Calculated properties

- As3 Hf2 Ti1 [No. 164]: r²SCAN shear modulus 70.4 GPa, Young's modulus 176 GPa, Poisson ratio 0.25, density 9.14 g/cm³, hydrostatic bulk modulus 116 GPa, universal anisotropy index 1.4
- VNi9Sb2 [P4/mmm]: r²SCAN shear modulus 81.7 GPa, Young's modulus 215 GPa, Poisson ratio 0.32, density 9.46 g/cm³, hydrostatic bulk modulus 197 GPa, universal anisotropy index 0.19
- Hf2 Ir1 Mn1 [No. 225]: r²SCAN shear modulus 104 GPa, Young's modulus 265 GPa, Poisson ratio 0.28, density 15.2 g/cm³, hydrostatic bulk modulus 203 GPa, universal anisotropy index 0.23
- As1 Ca4 N1 Te1 [No. 63]: r2SCAN+rVV10 shear modulus 38.4 GPa, Young's modulus 93.9 GPa, Poisson ratio 0.22, density 3.67 g/cm³, hydrostatic bulk modulus 56.2 GPa, universal anisotropy index 0.26
- Ti3Fe4Zn [P4/mmm]: r²SCAN shear modulus 55.9 GPa, Young's modulus 145 GPa, Poisson ratio 0.30, density 6.66 g/cm³, hydrostatic bulk modulus 120 GPa, universal anisotropy index 0.23
- Ca1 Mg6 O8 V1 [No. 123]: r2SCAN+U shear modulus 119 GPa, Young's modulus 285 GPa, Poisson ratio 0.20, density 3.77 g/cm³, hydrostatic bulk modulus 158 GPa, universal anisotropy index 0.01
- SmNi9In2 [P4/mbm]: r²SCAN shear modulus 68.7 GPa, Young's modulus 179 GPa, Poisson ratio 0.31, density 9.30 g/cm³, hydrostatic bulk modulus 154 GPa, universal anisotropy index 0.12
- Al5 Pd1 Pt1 Sr1 [No. 44]: r²SCAN shear modulus 50.8 GPa, Young's modulus 127 GPa, Poisson ratio 0.25, density 5.74 g/cm³, hydrostatic bulk modulus 85.4 GPa, universal anisotropy index 0.12